Computed values

DFT-r2SCAN predicts that a (100) slab of Cu$_{2}$CdGeTe$_{2}$Se$_{2}$ (space group C2) has an ionisation energy of 4.88 eV.
r2SCAN+U predicts that a (111) slab of double perovskite barium nickel tungstate has an ionisation energy of 4.62 eV.
DFT-r2SCAN gives a (131) slab of Cd$_{5}$ZnO$_{6}$ (space group C2/m) an ionisation energy of 4.99 eV.
DFT-r2SCAN gives a (010) slab of CsCu$_{2}$VSe$_{4}$ (space group Ama2) an ionisation energy of 3.97 eV.